Simulation summary

At the r2SCAN level, Hf5Fe4Ir [P4/mmm] shows a volume per atom of 15.9 A^3/atom. At the r2SCAN level, LaCrGe3 [P63/mmc, #194] shows a (ρλ)_max (worst transport axis) of 91.0 ×10⁻¹⁶ Ω m².